Computed values

compound & system & method & energy of mixing from Bi5SbTe9 and Bi5SbSe9 as such sheets [meV/atom] \\
\hline
Bi5SbTe3Se6 & 2D sheet & r2SCAN+D4 & 22.73 \\